Computed values

Compound  Case  Theory  Remark  Result
amorphous indium gallium zinc oxide with an atomic ratio of In:Ga:Zn = 1:1:2  In atom (bonded to 5 O; 2.95 Å from the defect) at an O vacancy holding two H (charge 0; as two H on metals; the missing O was bonded to 1 In and 3 Zn; nearest metals Zn at 1.8 Å, In at 2.1 Å, Zn at 2.1 Å, Zn at 2.6 Å and Zn at 3.5 Å)  r²SCAN  such values missed their lab check, which had only other elements; a learned potential made the glass  quadrupole coupling C_Q of ¹¹⁵In 245 MHz; field-gradient asymmetry η 0.64
reaction Ti(N(CH3)2)4* → Ti(CH3NCH2)(N(CH3)2)3* + H* on Si-terminated C54-TiSi2(111) precovered with 8.8 Si per nm²  1.82 nm² cell  RPBE//rev-vdW-DF2  the barrier may be far too high, as the path may not begin at the reactant's lowest pose; the search may have missed a lower arrangement of the layer; the clean surface was searched harder than the layer; it binds differently on the clean surface  energy of the transition state less that on the clean surface, both relative to the gas -0.54 eV